Computed values

With DFT-HSE06, we obtain for a Hg dopant on a Cd site (site 5 of 5) in ordered CdSe₀.₃₇₅Te₀.₆₂₅ (Cm, No. 8) (on 1 of 16 sublattice sites) a cell length a of 9.059 Å, a unit-cell parameter b of 18.12 Å, a unit cell dimension c of 7.839 Å, an average distance from the impurity site to the 4 nearest atoms of 2.795 Å and a volumetric strain based on volume per atom of 0.026 %.

With HSE12, we obtain for the (112̄0) surface of Li₆NCl₃ (P3̄m1, No. 164) (t_film = 3.6 Å) a calculated VBM–CBM gap of 2.5 eV.